DFT results

compound; space group; case; method; average outward displacement of the defect's nearest neighbors [Å]; largest displacement of a host atom [Å]
ordered Si0.5Ge0.5; Cm, monoclinic; neutral antisite silicon on the germanium sublattice (site 4 of 6), 36 atoms/cell; DFT (PBEsol); -0.040; 0.041
ordered Sb2Te2.5Se0.5; P1, triclinic; neutral antisite selenium on the antimony sublattice (site 2 of 4), 30 atoms/cell; PBE+D3(BJ); 0.052; 0.390